Crystal & System & Theory & Remark & Result \\
\hline
amorphous-phase Si$_{4}$O$_{5}$N$_{2}$ & reaction Si-N + HF → Si-F + H-N of one molecule with one Si-N bond, one bond selected for low E$_{TS}$, r = 1.62 Å, CN(attacked Si) = 4 N, CN(leaving N) = 2 Si, θ(Si–N–Si) = 142° & r2SCAN+rVV10 & a learned potential made the glass & ZPE correction to the energy of the reactant complex (relative to the isolated molecule and pristine glass) 0.07 eV \\
hydrogenated amorphous silicon carbonitride (SiCN:H) with 39% H (modelled as Si36N22C28H54) & reaction Si-C + HF → Si-F + H-C of one molecule with one Si-C bond, at one 1.87 Å bond picked for a low transition state, with the attacked Si bonded to 4 C, and the leaving C to 1 H and 3 Si at angles of 85°, 104° and 123° to the bond & r2SCAN+rVV10 & the glass is a bond-switching model & ZPE correction to the energy of the reactant complex (relative to the isolated molecule and pristine glass) 0.07 eV; transition-state ΔZPE with respect to the free molecule and the bare glass -0.06 eV; ZPVE contribution to the reaction energy ΔE$_{r}$ (w.r.t. the gas-phase reactant and guest-free glass) 0.13 eV \\
p-OSG (SiCOH) with 2 CH3 per 3 Si (cell composition Si$_{27}$C$_{18}$O$_{45}$H$_{54}$) & reaction Si-CH3 + HCl → Si-Cl + CH4 of one molecule with one Si-CH3 bond, one bond chosen as representative, 1.84 Å long, coordination 3 O + 1 C at the attacked Si and 3 H + 1 Si at the leaving C, angles to the bond at that C 111°, 111°, 112° & r2SCAN+rVV10 & the glass is a bond-switching model & ZPE correction to the energy of the reactant complex (relative to the isolated molecule and pristine glass) 0.06 eV; transition-state ΔZPE with respect to the free molecule and the bare glass 0.06 eV; reaction zero-point correction ΔZPE (vs. free gas and empty glass, by-product outgassed) 0.08 eV \\
amorphous-phase Si$_{2}$N$_{2}$O & reaction Si-O + HCl → Si-Cl + H-O of one molecule with one Si-O bond, at a typical Si–O–Si linkage of 126°, breaking bond 1.64 Å, target Si bonded to 1 O and 3 N, leaving O to 2 Si & r2SCAN+rVV10 & a learned potential made the glass & ZPE correction to the energy of the reactant complex (relative to the isolated molecule and pristine glass) 0.06 eV \\
amorphous SiO2 with one OH group to six Si (modelled as Si36O75H6) & reaction Si-O + H2O → Si-OH + H-O of one molecule with one Si-O bond, at one 1.61 Å bond picked as typical, with the attacked Si bonded to 4 O, and the leaving O to 2 Si at an angle of 171° to the bond & r2SCAN+rVV10 & the glass is a bond-switching model & ZPE correction to the energy of the reactant complex (relative to the isolated molecule and pristine glass) 0.12 eV; ZPVE contribution to the reaction energy ΔE$_{r}$ (w.r.t. the gas-phase reactant and guest-free glass) 0.09 eV \\
amorphous Si$_{36}$F$_{8}$O$_{68}$ representing fluorosilicate glass (SiOF) with 7 at.% F & reaction Si-O + H2 → Si-H + H-O of one molecule with one Si-O bond, one bond picked for low TS energy, r = 1.62 Å, attacked Si coordination: 1 F + 3 O, leaving O coordination: 2 Si, angle at leaving atom: 135° & r2SCAN+rVV10 & the glass is a bond-switching model & ZPE correction to the energy of the reactant complex (relative to the isolated molecule and pristine glass) 0.03 eV; transition-state ΔZPE with respect to the free molecule and the bare glass 0.12 eV; ZPVE contribution to the reaction energy ΔE$_{r}$ (w.r.t. the gas-phase reactant and guest-free glass) 0.24 eV \\
amorphous-phase GeS$_{2}$ & reaction Ge-S + HF → Ge-F + H-S of one molecule with one Ge-S bond, one bond chosen as representative, 2.27 Å long, coordination 4 S at the attacked Ge and 2 Ge at the leaving S, angle at that S 82° & r2SCAN+rVV10 & a learned potential made the glass & ZPE correction to the energy of the reactant complex (relative to the isolated molecule and pristine glass) 0.05 eV; transition-state ΔZPE with respect to the free molecule and the bare glass 0.02 eV; ZPVE contribution to the reaction energy ΔE$_{r}$ (w.r.t. the gas-phase reactant and guest-free glass) 0.02 eV \\
amorphous Si$_{40}$O$_{40}$N$_{18}$C$_{10}$H$_{14}$ cell representing SiOCN with 11 at.% H & reaction Si-N + HF → Si-F + H-N of one molecule with one Si-N bond, one reaction site picked for a low-lying product, bond length 1.75 Å, first shell of the attacked Si: 2 O and 2 N, of the leaving N: 3 Si at 125° and 126° to the bond & r2SCAN+rVV10 & the glass is a bond-switching model & ZPE correction to the energy of the reactant complex (relative to the isolated molecule and pristine glass) 0.07 eV; transition-state ΔZPE with respect to the free molecule and the bare glass 0.03 eV; ZPVE contribution to the reaction energy ΔE$_{r}$ (w.r.t. the gas-phase reactant and guest-free glass) 0.12 eV \\
hydrogenated silicon nitride glass (SiN:H, H atomic fraction 20%) represented by Si$_{44}$N$_{62}$H$_{26}$ & reaction Si-H + H2S → Si-SH + H2 of one molecule with one Si-H bond, a single 1.48 Å bond taken as typical, Si under attack has 2 Si–H and 2 Si–N bonds, leaving H is bonded to 1 Si & r2SCAN+rVV10 & the glass is a bond-switching model; other bonds change too & ZPE correction to the energy of the reactant complex (relative to the isolated molecule and pristine glass) 0.15 eV; transition-state ΔZPE with respect to the free molecule and the bare glass 0.05 eV \\
Si$_{40}$C$_{44}$H$_{60}$ model of a-SiC:H at 42 at% H & reaction Si-H + H2 → Si-H + H2 of one molecule with one Si-H bond, a single 1.5 Å bond taken as typical, Si under attack has 1 Si–H and 3 Si–C bonds, leaving H is bonded to 1 Si & r2SCAN+rVV10 & the glass is a bond-switching model & ZPE correction to the energy of the reactant complex (relative to the isolated molecule and pristine glass) 0.12 eV \\
phosphosilicate glass (P/Si molar ratio 0.125, simulated as Si$_{32}$P$_{4}$O$_{74}$) & reaction Si-O + H2O → Si-OH + H-O of one molecule with one Si-O bond, one bond selected for low E$_{TS}$, r = 1.63 Å, CN(attacked Si) = 4 O, CN(leaving O) = 2 Si, θ(Si–O–Si) = 126° & r2SCAN+rVV10 & the glass is a bond-switching model & ZPE correction to the energy of the reactant complex (relative to the isolated molecule and pristine glass) 0.05 eV; transition-state ΔZPE with respect to the free molecule and the bare glass 0.00 eV; ZPVE contribution to the reaction energy ΔE$_{r}$ (w.r.t. the gas-phase reactant and guest-free glass) 0.11 eV \\
amorphous-phase HfAl$_{2}$O$_{5}$ & reaction Al-O + H2O → Al-OH + H-O of one molecule with one Al-O bond, attack at Al with 4 O nearest neighbors, breaking a typical 1.75 Å bond to O, which has 1 Al and 2 Hf neighbors and bond angles of 96° and 126° with that bond & r2SCAN+rVV10 & a learned potential made the glass; other bonds change too; includes a lasting rearrangement of the glass & ZPE correction to the energy of the reactant complex (relative to the isolated molecule and pristine glass) 0.11 eV \\
amorphous Al2O3 & reaction Al-O + H2S → Al-SH + H-O of one molecule with one Al-O bond, at one 1.77 Å bond picked for a low transition state, with the attacked Al bonded to 4 O, and the leaving O to 3 Al at angles of 91° and 138° to the bond & r2SCAN+rVV10 & a learned potential made the glass & ZPE correction to the energy of the reactant complex (relative to the isolated molecule and pristine glass) 0.13 eV \\
Si$_{22}$C$_{22}$O$_{33}$H$_{66}$ supercell representing low-k OSG (SiCOH) with one terminal methyl per Si & reaction Si-O + HBr → Si-Br + H-O of one molecule with one Si-O bond, at a typical Si–O–Si linkage of 148°, breaking bond 1.63 Å, target Si bonded to 3 O and 1 C, leaving O to 2 Si & r2SCAN+rVV10 & the glass is a bond-switching model & ZPE correction to the energy of the reactant complex (relative to the isolated molecule and pristine glass) 0.05 eV; ZPVE contribution to the reaction energy ΔE$_{r}$ (w.r.t. the gas-phase reactant and guest-free glass) 0.13 eV \\
amorphous-phase Ta$_{3}$N$_{5}$ & reaction Ta-N + H2O → Ta-OH + H-N of one molecule with one Ta-N bond, for one 2.09 Å bond chosen as representative, with 5 N around the Ta under attack and 4 Ta around the leaving N, at 97°, 99° and 148° to the bond & r2SCAN+rVV10 & a learned potential made the glass; other bonds change too & ZPE correction to the energy of the reactant complex (relative to the isolated molecule and pristine glass) 0.11 eV \\
x = 1.75 composition of a-SiOₓ modeled by Si$_{40}$O$_{70}$ & reaction Si-O + H2O → Si-OH + H-O of one molecule with one Si-O bond, one bond selected for low E$_{TS}$, r = 1.63 Å, CN(attacked Si) = 4 O, CN(leaving O) = 2 Si, θ(Si–O–Si) = 137° & r2SCAN+rVV10 & the glass is a bond-switching model & ZPE correction to the energy of the reactant complex (relative to the isolated molecule and pristine glass) 0.07 eV; transition-state ΔZPE with respect to the free molecule and the bare glass -0.01 eV; ZPVE contribution to the reaction energy ΔE$_{r}$ (w.r.t. the gas-phase reactant and guest-free glass) 0.09 eV \\
amorphous SiBCN with 8% H (modelled as Si28B24N54C8H10) & reaction Si-C + H2 → Si-H + H-C of one molecule with one Si-C bond, at one 1.82 Å bond picked for a low transition state, with the attacked Si bonded to 3 N and 1 C, and the leaving C to 1 B and 2 Si at angles of 106° and 133° to the bond & r2SCAN+rVV10 & the glass is a bond-switching model; other bonds change too; this glass's gap and easiest reactions may be those of defects; counted from a lower form of the glass & ZPE correction to the energy of the reactant complex (relative to the isolated molecule and pristine glass) 0.06 eV \\
amorphous-phase SiO$_{2}$ & reaction Si-O + H2O → Si-OH + H-O of one molecule with one Si-O bond, one bond chosen as representative, 1.63 Å long, coordination 4 O at the attacked Si and 2 Si at the leaving O, angle at that O 142° & r2SCAN+rVV10 & a learned potential made the glass & ZPE correction to the energy of the reactant complex (relative to the isolated molecule and pristine glass) 0.06 eV; ZPVE contribution to the reaction energy ΔE$_{r}$ (w.r.t. the gas-phase reactant and guest-free glass) 0.11 eV \\
borophosphosilicate glass with a 3:2:14 molar ratio of boron to phosphorus to silicon (model composition Si$_{28}$B$_{6}$P$_{4}$O$_{75}$) & reaction B-O + HCl → B-Cl + H-O of one molecule with one B-O bond, one representative 1.36 Å B–O bond in a 137° B–O–Si linkage, with 3 O ligands on the attacked B and 1 B and 1 Si on the leaving O & r2SCAN+rVV10 & the glass is a bond-switching model & ZPE correction to the energy of the reactant complex (relative to the isolated molecule and pristine glass) 0.07 eV \\
amorphous carbon-doped silicon oxide (SiCOH) with a methyl/Si molar ratio of one third (represented by Si$_{30}$C$_{10}$O$_{55}$H$_{30}$) & reaction Si-O + HCl → Si-Cl + H-O of one molecule with one Si-O bond, scission of one 1.65 Å bond chosen for its low-lying transition state, with 3 O and 1 C around the attacked silicon and 2 Si subtending 122° at the leaving oxygen & r2SCAN+rVV10 & the glass is a bond-switching model & ZPE correction to the energy of the reactant complex (relative to the isolated molecule and pristine glass) 0.05 eV; ZPVE contribution to the reaction energy ΔE$_{r}$ (w.r.t. the gas-phase reactant and guest-free glass) 0.13 eV \\
Si-rich hydrogenated amorphous silicon nitride (a-SiN:H, 13 at.% H, Si$_{52}$N$_{56}$H$_{16}$ supercell) & reaction Si-Si + HF → Si-F + H-Si of one molecule with one Si-Si bond, for a typical Si–Si bond of 2.33 Å, with 3 N and 1 Si neighbors on the attacked atom and 2 N and 2 Si on the leaving atom, whose other bonds make angles of 102°, 111° and 134° with this bond & r2SCAN+rVV10 & the glass is a bond-switching model & ZPE correction to the energy of the reactant complex (relative to the isolated molecule and pristine glass) 0.07 eV; ZPVE contribution to the reaction energy ΔE$_{r}$ (w.r.t. the gas-phase reactant and guest-free glass) 0.08 eV \\
hydrogenated amorphous silicon carbonitride (SiCN:H) with 21% H (modelled as Si46N32C26H28) & reaction Si-C + NH3 → Si-NH2 + H-C of one molecule with one Si-C bond, at one 1.92 Å bond picked for a low transition state, with the attacked Si bonded to 1 H, 1 N and 2 C, and the leaving C to 1 H and 3 Si at angles of 97°, 112° and 133° to the bond & r2SCAN+rVV10 & the glass is a bond-switching model; this glass's gap and easiest reactions may be those of defects & ZPE correction to the energy of the reactant complex (relative to the isolated molecule and pristine glass) 0.16 eV; transition-state ΔZPE with respect to the free molecule and the bare glass 0.12 eV; ZPVE contribution to the reaction energy ΔE$_{r}$ (w.r.t. the gas-phase reactant and guest-free glass) 0.11 eV \\
amorphous-phase AlN & reaction Al-N + NH3 → Al-NH2 + H-N of one molecule with one Al-N bond, for one 1.84 Å bond chosen as representative, with 4 N around the Al under attack and 4 Al around the leaving N, at 85°, 126° and 129° to the bond & r2SCAN+rVV10 & a learned potential made the glass; other bonds change too; includes a lasting rearrangement of the glass & ZPE correction to the energy of the reactant complex (relative to the isolated molecule and pristine glass) 0.16 eV \\
amorphous-phase Y$_{2}$Si$_{2}$O$_{7}$ & reaction Y-O + H2O → Y-OH + H-O of one molecule with one Y-O bond, at one representative 2.19 Å Y–O bond, attacked Y coordinated by 7 O, leaving O by 1 Si and 2 Y at 108° and 141° to that bond & r2SCAN+rVV10 & a learned potential made the glass; other bonds change too & ZPE correction to the energy of the reactant complex (relative to the isolated molecule and pristine glass) 0.11 eV \\
amorphous-phase Si$_{3}$N$_{4}$ & reaction Si-N + H2S → Si-SH + H-N of one molecule with one Si-N bond, at a typical 1.81 Å bond making Si–N–Si angles of 114° and 125°, target Si bonded to 4 N, leaving N to 3 Si & r2SCAN+rVV10 & a learned potential made the glass; other bonds change too & ZPE correction to the energy of the reactant complex (relative to the isolated molecule and pristine glass) 0.16 eV; ZPVE contribution to the reaction energy ΔE$_{r}$ (w.r.t. the gas-phase reactant and guest-free glass) 0.19 eV \\
amorphous-phase Al$_{2}$SiO$_{5}$ & reaction Si-O + HF → Si-F + H-O of one molecule with one Si-O bond, for one 1.58 Å Si–O bond chosen for a low-energy transition state, attacked Si bonded to 4 O, leaving O bonded to 1 Si and 1 Al with a bond angle of 142° & r2SCAN+rVV10 & a learned potential made the glass & ZPE correction to the energy of the reactant complex (relative to the isolated molecule and pristine glass) 0.07 eV \\
amorphous La2Si2O7 & reaction Si-O + H2O → Si-OH + H-O of one molecule with one Si-O bond, at one 1.62 Å bond picked for a low product, with the attacked Si bonded to 4 O, and the leaving O to 1 Si and 2 La at angles of 100° and 145° to the bond & r2SCAN+rVV10 & a learned potential made the glass; other bonds change too & ZPE correction to the energy of the reactant complex (relative to the isolated molecule and pristine glass) 0.12 eV; ZPVE contribution to the reaction energy ΔE$_{r}$ (w.r.t. the gas-phase reactant and guest-free glass) 0.11 eV \\
amorphous Ta2O5 & reaction Ta-O + H2O → Ta-OH + H-O of one molecule with one Ta-O bond, at one 2.06 Å bond picked for a low transition state, with the attacked Ta bonded to 5 O, and the leaving O to 2 Ta at an angle of 139° to the bond & r2SCAN+rVV10 & a learned potential made the glass; other bonds change too & ZPE correction to the energy of the reactant complex (relative to the isolated molecule and pristine glass) 0.12 eV \\
organosilicate glass (SiCOH) with CH2 as a quarter of its bridges (modelled as Si32C16O48H32) & reaction Si-C + HF → Si-F + H-C of one molecule with one Si-C bond, at one 1.85 Å bond picked as typical, with the attacked Si bonded to 2 O and 2 C, and the leaving C to 2 H and 2 Si at angles of 105°, 109° and 118° to the bond & r2SCAN+rVV10 & the glass is a bond-switching model & ZPE correction to the energy of the reactant complex (relative to the isolated molecule and pristine glass) 0.07 eV; transition-state ΔZPE with respect to the free molecule and the bare glass -0.04 eV; ZPVE contribution to the reaction energy ΔE$_{r}$ (w.r.t. the gas-phase reactant and guest-free glass) 0.13 eV \\
amorphous LaAlO3 & reaction La-O + NH3 → La-NH2 + H-O of one molecule with one La-O bond, at one 2.79 Å bond picked for a low transition state, with the attacked La bonded to 6 O, and the leaving O to 4 La at angles of 87°, 127° and 130° to the bond & r2SCAN+rVV10 & a learned potential made the glass; other bonds change too & ZPE correction to the energy of the reactant complex (relative to the isolated molecule and pristine glass) 0.17 eV \\
amorphous-phase GeO$_{2}$ & reaction Ge-O + H2O → Ge-OH + H-O of one molecule with one Ge-O bond, one bond selected for low E$_{TS}$, r = 1.75 Å, CN(attacked Ge) = 4 O, CN(leaving O) = 2 Ge, θ(Ge–O–Ge) = 126° & r2SCAN+rVV10 & a learned potential made the glass & ZPE correction to the energy of the reactant complex (relative to the isolated molecule and pristine glass) 0.12 eV; transition-state ΔZPE with respect to the free molecule and the bare glass 0.00 eV; ZPVE contribution to the reaction energy ΔE$_{r}$ (w.r.t. the gas-phase reactant and guest-free glass) 0.11 eV \\